DFT results

| compound | symmetry | system | method | remark | result |
|---|---|---|---|---|---|
| TaSi2 | P6222 | randomly placed Ta atoms on Si sites, 5.8 per 100 lattice sites, or 9% of the Si sites | LDA on PBEsol geometries | - | density of states at the Fermi level 0.37 states/(eV atom) |
| orthorhombic titanium disilicide | Fddd | freestanding 1.85 nm thick membrane with (010) surface orientation, made, thickness of 27 atomic layers, both outermost layers Si, each 0.72 Å from the subsurface Ti layer as cut, lattice parameters ordered a < b < c | RPBE on rescaled r2SCAN geometries | - | density of states at the Fermi level 0.467 states/(eV atom) |
| cubic rhodium aluminide | Pm-3m | Cu randomly substituted for Al, 12% of Al sites, equivalent to 6.1 per 100 total lattice sites | r2SCAN on PBEsol geometries | - | density of states at the Fermi level 0.21 states/(eV atom) |
| orthorhombic Ru<sub>2</sub>Si | Pnma | freestanding 0.62 nm thick membrane with (001) surface orientation, made, 10 atomic planes, both surfaces ending in Si 0.24 Å above the adjacent Ru plane as cut | PBEsol + non-self-consistent spin-orbit coupling on rescaled r2SCAN geometries | - | density of states at the Fermi level 0.715 states/(eV atom) |
| Rh | Fm-3m | free-standing 2.28 nm thick (100) film, 12 atomic layers | PBEsol on rescaled r2SCAN geometries | - | density of states at the Fermi level 1.41 states/(eV atom) |
| NbAs | I41md | free-standing 1.02 nm diameter [100] nanowire, 16 atoms per repeat, as Nb8As8 | RPBE on rescaled r2SCAN geometries | partly reconstructed from the ideal cut | density of states at the Fermi level 0.503 states/(eV atom) |
| cubic scandium trialuminide | Pm-3m | freestanding nanowire (growth direction [110], diameter 0.95 nm), 24-atom Al<sub>18</sub>Sc<sub>6</sub> repeat unit | r2SCAN | - | density of states at the Fermi level 0.399 states/(eV atom) |
| TaN | P-6m2 | free-standing 0.73 nm thick (11-20) film, 5 atomic layers | PBEsol on rescaled r2SCAN geometries | functionals differ widely on its moments | density of states at the Fermi level 0.390 states/(eV atom) |
| cubic silver | Fm-3m | freestanding 0.73 nm thick membrane with (110) surface orientation, made, thickness of 5 atomic planes | r2SCAN | - | density of states at the Fermi level 0.265 states/(eV atom) |
| cubic aluminum | Fm-3m | random distribution of interstitial boron, defect-to-lattice-site ratio 5.8:100 | LDA on PBEsol geometries | - | density of states at the Fermi level 0.39 states/(eV atom) |
| cubic niobium | Im-3m | freestanding 1.41 nm thick membrane with (110) surface orientation, made, thickness of 6 atomic planes | PBEsol + non-self-consistent spin-orbit coupling on rescaled r2SCAN geometries | - | density of states at the Fermi level 1.38 states/(eV atom) |
| cubic iridium | Fm-3m | freestanding 0.67 nm thick membrane with (111) surface orientation, made, 3 atomic layers thick, top surface covered by an ordered oxygen overlayer at 7.8 atoms nm⁻² | RPBE on rescaled r2SCAN geometries | functionals differ widely on its moments | Fermi-level DOS normalized per conductor atom 1.47 states/(eV atom) |
| Mo | Im-3m | free-standing 1.82 nm thick (111) film, 20 atomic layers | RPBE on rescaled r2SCAN geometries | - | density of states at the Fermi level 0.567 states/(eV atom) |
| Ti | P63/mmc | randomly placed interstitial N atoms, 6.2 per 100 lattice sites | r2SCAN on PBEsol geometries | - | density of states at the Fermi level 0.68 states/(eV atom) |
| CuAl2 | I4/mcm | free-standing 1.87 nm thick (101) film, 30 atomic layers, both faces Al-terminated and cut 0.34 Å above the next Cu layer | r2SCAN | - | density of states at the Fermi level 0.336 states/(eV atom) |
| ZrSi | Cmcm | randomly placed Zr atoms on Si sites, 6.2 per 100 lattice sites, or 12% of the Si sites | LDA on PBEsol geometries | - | density of states at the Fermi level 0.53 states/(eV atom) |
| monoclinic CuAl | C2/m | random vacancies on the Cu sublattice, 6% of Cu sites, equivalent to 3.0 per 100 total lattice sites | LDA on PBEsol geometries | - | density of states at the Fermi level 0.22 states/(eV atom) |
| tetragonal titanium aluminide | P4/mmm | freestanding nanowire (growth direction [110], diameter 0.47 nm), indices of the four-atom cell, 3 atoms per repeat, as Al2Ti | RPBE on rescaled r2SCAN geometries | the relaxation wasn't fully converged | density of states at the Fermi level 1.17 states/(eV atom) |
| tetragonal titanium trialuminide | I4/mmm | freestanding 0.64 nm thick membrane with (001) surface orientation, made, D022 structure, 3 atomic layers, both faces Al-terminated | RPBE on rescaled r2SCAN geometries | - | density of states at the Fermi level 0.591 states/(eV atom) |
| hexagonal molybdenum phosphide | P-6m2 | freestanding 3.98 nm thick membrane with (0001) surface orientation, made, 25 atomic layers, symmetric Mo termination | r2SCAN | - | density of states at the Fermi level 0.431 states/(eV atom) |
| tetragonal tantalum arsenide | I4<sub>1</sub>md | freestanding 0.69 nm thick membrane with (100) surface orientation, made, thickness of 4 atomic planes | r2SCAN | - | density of states at the Fermi level 0.186 states/(eV atom) |
| cubic tantalum | Im-3m | freestanding nanowire (growth direction [111], diameter 0.49 nm), 3-atom repeat unit | PBEsol on rescaled r2SCAN geometries | functionals differ widely on its moments | density of states at the Fermi level 1.46 states/(eV atom) |
| CoAl | Pm-3m | free-standing 0.93 nm diameter [110] nanowire, 24 atoms per repeat, as Al12Co12 | RPBE on rescaled PBEsol geometries | - | density of states at the Fermi level 0.764 states/(eV atom) |
| tetragonal niobium trialuminide | I4/mmm | Nb randomly substituted for Al, D0_22 phase, defects on 4% of Al sites, or 3.1 per 100 total sites | LDA on PBEsol geometries | - | density of states at the Fermi level 0.21 states/(eV atom) |